Calculated properties

With rSCAN, we obtain for V_O⁰ (next to 2 Ru and 1 Ti) in O4RuTi in P-421m (24-atom simulation cell, with respect to the elemental phases) (remark: doubtful: it includes the strain energy of another functional's geometry) an E_f of 3.85 eV.
Calculations on AsK4PZn in R3m with DFT (PBE) yield a B_0 of 16 GPa.